{"compound": "Li2SeCl6", "space_group": "P1", "method": "r2SCAN+rVV10", "density [g/cm³]": 2.51, "cohesive energy [eV/atom]": 2.73}